Calculated properties

- Cd2SeTe (P3m1), +1.6% biaxial strain in the (0001) plane, other dimensions held: GGA-PBEsol calculated smallest direct gap 0.168 eV
- WSeTe (No. 156): LDA calculated smallest direct gap 0.667 eV